* Al-W compound Al5W (space group P6322), Al-on-W antisite defect: PBEsol + dilute-defect thermodynamics (remark: not checked against measurements) low-T effective defect formation energy, E_f^eff, for the on-stoichiometry crystal 1.47 eV
* zirconium disilicide (space group Cmcm), interstitial Zr: RPBE + dilute-defect thermodynamics (remark: not checked against measurements; a host atom left its site as it relaxed) low-T effective defect formation energy, E_f^eff, for the on-stoichiometry crystal 5.99 eV